Simulation summary

| Crystal | System | Functional | Remark | Standard deviation over sites of the formation energy (charge +2) [eV] | Standard deviation over sites of the formation energy (charge 0) [eV] |
|---|---|---|---|---|---|
| an O vacancy in amorphous InGaZnO4 of low density (5.24 g/cm³) | Fermi level at the conduction band minimum, against ½O2 | DD-PBE0 | a learned potential made the glass; not checked against measurements | 0.66 | 0.44 |